PBEsol+SOC predicts that MoPd<sub>7</sub> [P-6m2] has a DOS within ~0.2 eV of E<sub>F</sub> of 0.932 states/eV per atom. PBEsol predicts that Ca<sub>4</sub>Mn<sub>3</sub>Zn [Pmm2] (external pressure of 4.5 GPa) has a DOS within ~0.2 eV of E<sub>F</sub> of 0.904 states/eV per atom, an electron spin polarization in an energy window around E<sub>F</sub> of -44.26 % and a maximum local spin moment of 3.356 Bohr magnetons. LDA predicts that HfN<sub>2</sub>SiV<sub>4</sub> [P-6m2] has a DOS within ~0.2 eV of E<sub>F</sub> of 0.849 states/eV per atom. r2SCAN gives NbV4Rh [F-43m] (+1.5% uniaxial strain along [001]) a DOS within ~0.2 eV of E<sub>F</sub> of 1.223 states/eV per atom, an elastic strain energy of 1.698 meV per atom and an axial stress under uniaxial loading (tensile positive) of 2.516 GPa. PBEsol predicts that NbNi<sub>2</sub>Si<sub>3</sub> [R3m] has a DOS within ~0.2 eV of E<sub>F</sub> of 0.454 states/eV per atom. HSE06 predicts that GaNi<sub>2</sub>W [P4/mmm] has a DOS within ~0.2 eV of E<sub>F</sub> of 0.570 states/eV per atom and a ⟨v<sub>F</sub>⟩ of 6.143 10⁵ m/s. rMS-RPBEl gives AlAsIn<sub>3</sub>N<sub>3</sub> [P3m1] (at the lattice parameters of In<sub>3</sub>AlN<sub>3</sub>P) a DOS within ~0.2 eV of E<sub>F</sub> of 0.132 states/eV per atom. TASK predicts that In<sub>2</sub>LaPdPt [P4/nmm] (remark: doubtful) has a DOS within ~0.2 eV of E<sub>F</sub> of 0.587 states/eV per atom. SCAN+rVV10 gives Pt<sub>3</sub>Se<sub>2</sub> [R32] a DOS within ~0.2 eV of E<sub>F</sub> of 0.332 states/eV per atom. PBEsol gives Ba<sub>2</sub>RuS<sub>6</sub>Sr [R-3] a DOS within ~0.2 eV of E<sub>F</sub> of 0.971 states/eV per atom, an electron spin polarization in an energy window around E<sub>F</sub> of 10.47 % and a maximum local spin moment of 1.213 Bohr magnetons. rSCAN gives Pd<sub>3</sub>Rh<sub>2</sub> [R-3m] a DOS within ~0.2 eV of E<sub>F</sub> of 1.698 states/eV per atom. PBEsol predicts that CaCoGe [P4/nmm] (at 9 GPa) has a DOS within ~0.2 eV of E<sub>F</sub> of 0.623 states/eV per atom.